1. BaAs2S4 (Cc, No. 9): r²SCAN+rVV10 minimum As–S interatomic distance 2.18 Å, minimum Ba–S interatomic distance 3.21 Å
2. La3CoSiS7 (P6_3, No. 173): r²SCAN minimum Si–S interatomic distance 2.09 Å, minimum Co–S interatomic distance 2.51 Å, minimum La–S interatomic distance 2.85 Å